Calculated properties

crystal; symmetry; system; method; electron affinity (EA) [eV]; observed
monoclinic Ag2Se3Si (010) surface; P2_1/c, no. 14; 6.9 Å thick layer; r2SCAN+rVV10; 3.9; -
monoclinic HfSSe3Sn; Pm, no. 6; two-dimensional crystal, 3-layer stack; r2SCAN+D3(BJ); 6.2; -
orthorhombic HgSTe3Zn3 (010) surface; Amm2, no. 38; 12.7 Å thick layer; r2SCAN+rVV10; 4.9; -
rhombohedral Se2Sn; R-3m, no. 166; two-dimensional crystal, thickness 1 layer; PBEsol+D3(BJ); 5.1; Se2Sn (P-3m1): electron affinity 5.18 eV (n-type)